First-principles data

According to LAK with a full core hole on r²SCAN geometries, an O atom (of a hydroxyl; neighbours In at 2.26 Å (which has 6 O), In at 2.28 Å (5 O), In at 2.33 Å (6 O); H at 0.980 Å; 0.98 Å from the defect) at interstitial H (charge +1; as a hydroxyl; nearest metals In at 2.7 Å, In at 2.7 Å, Ga at 2.8 Å, In at 2.8 Å and In at 2.9 Å) in a-InGaO (In:Ga = 1:1) (1 eV broadening, energy scale calibrated to ZnO's measured peak) (remark: not checked against measurements; a learned potential made the glass; includes a lasting rearrangement of the glass) has a maximum cross-section σ_max of the 1st of 2 O K-edge absorption peaks of 1.11 Mb and an O K-edge absorption cross section at the 2nd of 2 peaks of 1.18 Mb.
According to LAK with a full core hole on r²SCAN geometries, an O atom (neighbours In at 2.16 Å (which has 5 O), Zn at 2.18 Å (4 O), In at 2.24 Å (5 O), In at 2.26 Å (6 O)) in amorphous InGaZnO4 of low density (4.75 g/cm³) (defect-free, quenched sample 1, rearranged to a lower form, 1 eV broadening, energy scale calibrated to ZnO's measured peak) (remark: not checked against measurements; a learned potential made the glass) has a maximum cross-section σ_max of the 1st of 3 O K-edge absorption peaks of 0.92 Mb, an O K-edge absorption cross section at the 2nd of 3 peaks of 0.92 Mb and a maximum cross-section of the 3rd of 3 peaks in the O K-edge absorption spectrum of 0.39 Mb.